DFT results

| crystal | symmetry | case | functional | remark | mean distance to the nearest neighbour [Å] | shortest distance from F to its first shell of neighbours [Å] | longest distance from F to its first shell of neighbours [Å] | strain normal to the (110) plane [%] |
|---|---|---|---|---|---|---|---|---|
| YTiF6 | Fm-3m | -1% biaxial strain in the (110) plane | r2SCAN meta-GGA | doubtful: the cells may be in different spin or electronic states, so their differences needn't come from the stated change | 1.987 | 1.946 | 2.169 | 1.125 |